splitting of adsorbed SiHBr3 into adsorbed SiHBr2 and one bromine adatom on the silicon-terminated (10-11) plane of hexagonal MoSi2; rev-vdW-DF2 (remark: not checked against measurements; the surface itself rearranges; a bond is so stretched that an adsorbate may be little more than its pieces); energy of reaction with all species adsorbed separately: -1.30 eV
CoSi (space group P213), free-standing 1.1 nm thick (100) film, 20 atomic layers, both faces Co/Si-terminated and cut 0.87 Å above the next Co/Si layer, with 5.2 N atoms/nm² adsorbed in an ordered layer on the top face, 300 K, current along the more conductive in-plane <100> axis, by projection on atomic spheres; r2SCAN (remark: magnetic here, unlike the bulk, perhaps spuriously; functionals differ widely on its moments; the adsorbed layer is unstable against desorbing as molecules); fraction of the ballistic conductance carried by the adsorbed N atoms: 3.3 %; relative contribution of atomic layer 1 from the top (cobalt) to the ballistic conductance: 7.0 %; relative contribution of atomic layer 2 from the top (silicon) to the ballistic conductance: 0.8 %; relative contribution of atomic layer 3 from the top (silicon) to the ballistic conductance: 0.6 %; relative contribution of atomic layer 4 from the top (cobalt) to the ballistic conductance: 11.0 %; relative contribution of atomic layer 5 from the top (cobalt) to the ballistic conductance: 5.8 %
AlN, sulfur-vacancy pair (S_N–V_Al), total magnetic moment 3 μB for q = +1 and 2 μB for q = 0; DD-r2SCAN (remark: the spin is unsure; such values missed their lab check); PL FWHM (0 K, electron capture, initial charge +1): 0.56 eV; luminescence band width at 0 K for capture of a hole by the defect with charge 0: 0.59 eV
ZrSi2 (space group Cmcm), indium replacing zirconium (In_Zr), element-rich limits at μi = μi(pure element) or where a vacancy formation energy reaches zero, other compounds neglected; r2SCAN (remark: not checked against measurements); In impurity formation energy in the Zr-rich limit, referenced to bulk In: 4.79 eV; In impurity formation energy in the Si-rich limit, referenced to bulk In: 3.21 eV
Pca2₁ HfO2 with 12.5% Sc on cation sites, compensated by vacancies on 3.12% of O sites, (111) film, biaxial strain ε = -2%, one quasi-random cation arrangement in a Hf28Sc4O62 cell; r2SCAN+rVV10; mean displacement of the anions along the polar axis from the cubic fluorite positions: 0.276 Å
interstitial H near the Al2O3/Si(001) interface, 0.0 Å into the amorphous Al2O3 from interface 2, the lower (001) face of Si against Al2O3, bonded to 1 Si at charge +1, bonded to 1 Si at charge -1; HSE06 (remark: one site in one model; one charge is only metastable; its rebonding leaves an atom further out short of a bond; this method missed its lab check); Et − Ev (0/-1), Si: -0.54 eV; depth of the (0/-1) transition level below the Si conduction band edge: 1.66 eV; thermodynamic charge-state transition energy (0/-1) measured from the valence band top of amorphous Al2O3: 2.89 eV; (0/-1) charge transition level below the CBM of amorphous Al2O3: 2.55 eV
SiO2 on 4H-SiC(0001) and (000-1), added C atom (bonded to 1 C at 1.37 Å and 2 Si at 1.77 to 1.79 Å; 6.8 Å into the 4H-SiC from the interface at the Si face (0001) of 4H-SiC) at interstitial C (charge 0; spin moment 2 μB; 6.8 Å into the 4H-SiC from the interface at the Si face (0001) of 4H-SiC) in a stack; PBEsol ΔSCF on HSE06 geometries (remark: atoms' shifts narrowly missed their lab check; one small model of the interface; the mean of any spin-split line); ΔEB(C 1s) relative to the mean EB inside the 4H-SiC without the defect: -0.47 eV
bare m-ZrO2(001) surface, surface Zr atom (bonded to 4 O, and to Cl of the adsorbate; 0.9 Å below the adsorbate-free surface's top heavy atom) beside reacted SiMe3Cl (split into C3H9Si (on O) and Cl (on Zr)), at a coverage of 0.93/nm²; r2SCAN ΔSCF on r2SCAN+rVV10 geometries (remark: its lab check passed, but had no case like this; the surface is metastable, as it has a lower form; its calibration, in a metal, may not carry over; other products may be lower; less sure for a transition metal in a compound); Zr 3d5/2 core-level binding energy (CLBE, from the surface's pre-adsorption vacuum level, aligned to one measured peak): 187.19 eV
diamond cubic Si (space group Fd-3m), Zn on Si's site next to interstitial Cr, charge 0, spin 2, about Cs symmetry, nucleus: Cr with 1 Zn at 2.45 Å and 9 Si at 2.54 to 2.84 Å, part of the defect and with the most spin; HSE06; integrated spin magnetization in the atom's Voronoi volume: 3.725 electrons; PAW-sphere s spin population of the atom: 0.038 electrons; PAW-sphere p spin population of the atom: 0.039 electrons; d contribution to the site's PAW-sphere spin magnetisation: 3.481 electrons
vanadium interstitial in amorphous Ti42Si8N50, largest interstitial voids as initial sites, relaxed, arithmetic mean over sites; r2SCAN (remark: not checked against measurements; a learned potential made the glass); E_sol vs. bulk V: -0.56 eV
solid CB4F6O (SMILES [O+]#C[B-](B(F)F)(B(F)F)B(F)F), molecular solid, space group: P21/c, formula units per primitive cell: 8; r2SCAN-D4//rev-vdW-DF2 (remark: the same calculation in rev-vdW-DF2 missed its lab check on differences between like compounds); electronic sublimation energy (no vibrational corrections): 77.7 kJ/mol; solid-to-gas enthalpy change at 298 K: 73.1 kJ/mol; dispersion component (D4) of the static energy of sublimation: 28.5 kJ/mol
cubic Sc2O3, vacancy-hydrogen pair (V_O–H_i), q = -1; r2SCAN (remark: leaves out electrons in basins with no nucleus); Sc Bader charge averaged over 2 atoms located 1.8 Å from the center of the defect: 1.87 e; atoms-in-molecules (AIM) charge of one oxygen atom 2.5 Å from the defect's center: -1.38 e; O Bader charge averaged over 2 atoms located 2.7 Å from the center of the defect: -1.39 e; atoms-in-molecules (AIM) charge of one scandium atom 2.7 Å from the defect's center: 1.87 e; atoms-in-molecules (AIM) charge of one oxygen atom 2.8 Å from the defect's center: -1.40 e; O Bader charge averaged over 2 atoms located 2.9 Å from the center of the defect: -1.35 e
α-cristobalite SiO2(101) surface with 4.9 single silanol groups/nm², reaction O-GaCl2* + H2O → O-GaCl(OH)* + HCl (co-reactant's ligand exchange; following O-H* + GaCl3 → O-GaCl2* + HCl; the grafted Ga is bonded to one O and one OH of the surface), slab area 1.63 nm² per cell; r2SCAN+rVV10; d(Ga–O) of the new bond in the product: 1.80 Å
[Au(CH2N5)(OH)]⁻ in aqueous solution, linear, singlet, ligand bound by 1 ring N; ligand, in any protonation state: 5-aminotetrazolate; B3LYP-D4/C-PCM with no outer waters; highest harmonic vibrational frequency: 3787 cm^-1
aqueous cleavage of the Si-Sb bond of SiH2(OH)-SbH2 (a cluster model of antimony-doped silicon) by HF2⁻ with NH4⁺, associative mechanism, 3 additional explicit waters, preformed etchant complex at 1 mol/L; LC-ωPBE-D3(BJ)/SMD//B3LYP-D4 (remark: this method missed its lab check; the change with temperature is unreliable); lg(k/s⁻¹) per bond from Eyring theory at 80 °C and c(preassociated etchant) = 1 mol/L: 4.3
surface-hydroxylated bixbyite-structured In2O3(111) bearing 3.4 bridge-bonded OH per nm², F atom (in F5Mo; bonded to Mo; accepting an H bond from O; one of 4 alike) of reacted MoF6 (split into F5MoO (with O from the slab, on In) and F (on In)), at a coverage of 0.56/nm²; r2SCAN+rVV10 (remark: other products may be lower); d_F-Mo: 1.86 Å; H-bond distance as acceptor, measured to the H on the donor O: 2.19 Å; height along the surface normal, measured from the adsorbate-free slab's topmost heavy atom: 2.6 Å
amorphous phase of In-Ga-Zn-O with 2:1:2 cation stoichiometry, In atom (bonded to 4 O at 1.99 to 2.10 Å), melt-quench model no. 7, without defects; r2SCAN with semicore states (remark: such values missed their lab check, which had only other elements; a learned potential made the glass); C_Q(¹¹⁵In): -321 MHz
•As(Ga2As) dangling bond near the Al2O3/GaAs(001) interface with As termination, 1.6 Å into the GaAs from interface 2, the lower As-terminated (001) face of GaAs against Al2O3, total charge 0, reaction: As• + NH3 → As-NH2 + H; r2SCAN+rVV10 (remark: one path at one site in one model; the released atom ends up bonded, not free; an end point may not be fully relaxed; the bonds that change differ from those named; more than one step, with one saddle converged; not checked against measurements); back-reaction barrier, Eb,rev: 0.98 eV
amorphous In-Zn oxide (In:Zn = 2:1), O atom (bonded to 2 In and 2 Zn; 3.52 Å from the defect) at interstitial H (charge +1; as a hydroxyl; nearest metals Zn at 2.4 Å, In at 2.6 Å, Zn at 2.8 Å, In at 2.9 Å and In at 2.9 Å); HSE06 on r2SCAN geometries (remark: such values missed their lab check; a learned potential made the glass); C_Q(¹⁷O): 1.47 MHz
GaN (space group P6_3mc), Ga-site Be at a full basal ⟨a⟩ screw dislocation, Burgers vector 1/3⟨11-20⟩, line along ⟨11-20⟩, core structure: shuffle set, in the middle of a six-membered ring, one defect per 12.7 Å of line; r2SCAN; nearest-neighbor distance of Be at the dislocation core, charge state -1: 1.63 Å; Löwdin charge on Be at the dislocation core in charge state -1: 1.57 e; distance from the dislocation core center to the most stable site, q = -1: 2.1 Å; excess Voronoi volume of its most stable site in the clean dislocation core, for charge state -1: 0.2 %
the gas-phase protolysis In(CH3)3 + CH3SH → In(CH3S)(CH3)2 + CH4; PBE0-D3(BJ)//ωB97X-D3(BJ); molar reaction enthalpy ΔrH at T = 298 K: -118.4 kJ/mol
RuCl(CO)2 on the mixed aluminum/ruthenium-terminated RuAl (110) surface; rev-vdW-DF2; q_ads (Bader): -1.98 e; work function change upon adsorption at one adsorbate per 1.01 nm²: 0.42 eV; highest harmonic wavenumber of the adsorbate: 1515 cm^-1
subsurface H_i below the stepped Ir(211) surface, 11 H adatoms per cell (15.1 nm⁻²), the most weakly bound one moved to its preferred site between 2.15 and 4.3 Å deep while the rest remain adsorbed; rev-vdW-DF2; magnitude of the largest host-atom displacement from all H in the simulation cell: 0.11 Å; total strain energy of the substrate in the simulation cell, arising from all its H atoms: 0.40 eV
amorphous indium gallium oxide with an atomic In:Ga ratio of 1:2, In atom (neighbours O at 2.05, 2.11, 2.18 and 2.23 Å; H at 1.71 Å; nearest metal Ga at 3.21 Å; 1.71 Å from the defect) at an O vacancy holding one H (charge -1; as H on metal; the missing O was bonded to 2 In and 1 Ga; nearest metals In at 1.6 Å, Ga at 1.8 Å, In at 2.5 Å, Ga at 3.1 Å and Ga at 3.3 Å); LAK ΔSCF on r2SCAN geometries (remark: not checked against measurements; a learned potential made the glass; metals trap two of the electrons, and in HSE06 such forms are almost never as stable as charge +1; without the cell's charged background, about 0.2 eV higher per unit of positive charge); In 3d core-level shift (CLS) from the mean In binding energy in the pristine film: -0.69 eV